DFT results

Crystal & Theory & Remark & Result \\
\hline
isolated S adatom on Al(110) & DFT-PBEsol & the same calculation in r2SCAN+rVV10 missed its lab check on barriers & hopping diffusion barrier in the easiest direction 0.244 eV; hopping diffusion barrier in the second easiest direction 0.416 eV \\
single W adatom on Ru(1 ML, pseudomorphic)/Pt(111) & r2SCAN+rVV10 & not checked against measurements; the adatom is metastable, as it's lower once it enters or rearranges the surface; the program warned about an electronic state; the slab's magnetism may be an artefact; the added element's arrangement is assumed & hopping diffusion barrier in the easiest direction 0.445 eV; barrier for exchange with a surface atom 0.707 eV \\
isolated Sn adatom on clean β-Si$_3$N$_4$(0001) & DFT-PBEsol & the same calculation in r2SCAN+rVV10 missed its lab check on barriers; the surface is metastable, as it has a lower form & hopping diffusion barrier in the easiest direction 0.853 eV \\
isolated O adatom on Ir(100) & RPBE & the same calculation in r2SCAN+rVV10 missed its lab check on barriers & hopping diffusion barrier in the easiest direction 0.406 eV \\
single Rh adatom on a pseudomorphic Rh bilayer on the Cu(111) surface & r2SCAN+rVV10 & not checked against measurements; a lower route may have been missed; the adatom is partly embedded, or the surface buckles under it; probably depends on the cell's size; the slab's magnetism may be an artefact; the added element's arrangement is assumed & hopping diffusion barrier in the easiest direction 0.239 eV; hopping diffusion barrier in the second easiest direction 0.353 eV \\
single adatom of W on Ta(110) with one quarter of its top-layer sites taken by Ag & r2SCAN+rVV10 & not checked against measurements; the added element's arrangement is assumed & hopping diffusion barrier in the easiest direction 1.364 eV; barrier for exchange with a surface atom 0.705 eV \\
isolated Ni adatom on H-terminated Si(100)-(2×1) (one H per dimer atom) & DFT-PBEsol & the same calculation in r2SCAN+rVV10 missed its lab check on barriers; the adatom is metastable, as it's lower once it enters or rearranges the surface; it may sink or react before it hops; it lies within the top layers, so is no ordinary adatom; the saddle lies beneath the surface & hopping diffusion barrier in the easiest direction 0.795 eV \\
isolated B adatom on Ti(0001) & RPBE & the same calculation in r2SCAN+rVV10 missed its lab check on barriers; the adatom is metastable, as it's lower once it enters or rearranges the surface & hopping diffusion barrier in the easiest direction 0.234 eV \\
a single Ni adatom on Mo(110) under 3% of biaxial compression & RPBE & not checked against measurements & hopping diffusion barrier in the easiest direction 0.384 eV \\
Ti/Rh(111) (single adatom, 1.5% biaxial compression) & RPBE & not checked against measurements & hopping diffusion barrier in the easiest direction 0.268 eV \\
isolated Cl adatom on Hf(0001) & r2SCAN+rVV10 & this method missed its lab check on barriers; the program warned about an electronic state; the slab's magnetism may be an artefact & hopping diffusion barrier in the easiest direction 0.295 eV \\
single adatom of W on Ru(0001) with one quarter of its top-layer sites taken by Cu & RPBE & not checked against measurements; the added element's arrangement is assumed & hopping diffusion barrier in the easiest direction 1.433 eV \\
isolated Al adatom on Fe(100) & RPBE & the same calculation in r2SCAN+rVV10 missed its lab check on barriers & hopping diffusion barrier in the easiest direction 0.714 eV; barrier for exchange with a surface atom 0.572 eV \\
a single Ta adatom on V(110) & RPBE & the same calculation in r2SCAN+rVV10 missed its lab check on barriers; the program warned about an electronic state; the slab's magnetism may be an artefact & hopping diffusion barrier in the easiest direction 0.214 eV \\
adsorbed Pb monomer on clean NiSi(010) (Miller indices referred to the Pnma cell with shortest edge b) & r2SCAN+rVV10 & this method missed its lab check on barriers; the thin slab distorts; the surface is metastable, as it has a lower form & hopping diffusion barrier in the easiest direction 0.573 eV \\
single N adatom on monolayer MoTe$_2$ & DFT-PBEsol & the same calculation in r2SCAN+rVV10 missed its lab check on barriers; the adatom is metastable, as it's lower once it enters or rearranges the surface; it may sink or react before it hops; the saddle lies beneath the surface & hopping diffusion barrier in the easiest direction 1.372 eV \\